Computed values

* GeBi$_{2}$Sb$_{2}$Te$_{7}$ (P$\bar{3}$m1), biaxially strained by +0.5% in the (0001) plane: HSE06@PBE (remark: doubtful: the step to a band edge, which was taken from another method's bands, may not hold here) theoretical smallest direct gap 0.418 eV
* SnGeSi2O8 (Pm): PBE+D3(BJ) theoretical smallest direct gap 1.852 eV
* SiGe$_{3}$N$_{4}$O$_{2}$ (P1), +0.8% strain applied along the [010] axis: PBE+D3(BJ) theoretical smallest direct gap 3.044 eV
* Na$_{2}$SnPbI$_{6}$ (P4/mmm): GW (G0W0 from PBE) theoretical smallest direct gap 0.987 eV
* SnSSe, ultrathin sheet, biaxial strain ε$_{∥}$ = +1%: PBEsol theoretical smallest direct gap 1.377 eV
* ordered K$_{0.5}$Na$_{0.5}$I (R$\bar{3}$m), biaxially strained by -1.5% in the (0001) plane: r²SCAN theoretical smallest direct gap 4.449 eV
* InGaAlN$_{3}$ (P3m1): PBEsol0 theoretical smallest direct gap 2.515 eV
* Rb6SbPTe8 (Amm2): optB88-vdW theoretical smallest direct gap 0.388 eV
* orthorhombic ZnSnN$_{2}$ (Pna2$_{1}$): PBEsol+D3(BJ) theoretical smallest direct gap 0.208 eV
* ordered ZnSe$_{0.5}$Te$_{0.5}$ (P$\bar{4}$m2), +2% strain applied along the [110] axis: GW (G0W0 from PBE) theoretical smallest direct gap 1.383 eV [measured: unstrained ZnSe0.5Te0.5 (alloy, F-43m): band gap 2.12 eV]
* cubic perovskite BiAlO$_{3}$ (Pm$\bar{3}$m), at p = 6 GPa: r2SCAN+D3(BJ) theoretical smallest direct gap 2.417 eV
* ordered Ge$_{0.75}$Si$_{0.25}$ (R3m): RPBE theoretical smallest direct gap 0.240 eV
* AlB$_{5}$N$_{6}$ (Amm2), at p = 1 GPa: LDA theoretical smallest direct gap 2.943 eV
* ordered W$_{0.75}$Mo$_{0.25}$O$_{3}$ (Pmm2), -3% strain applied along the [001] axis: PBEsol theoretical smallest direct gap 0.333 eV
* YScTa2O8 (P2), +0.8% biaxial strain in the (001) plane: HSEsol theoretical smallest direct gap 5.744 eV
* ordered Sn$_{0.75}$Ge$_{0.25}$O$_{2}$ (Cmmm): HSE06 theoretical smallest direct gap 2.740 eV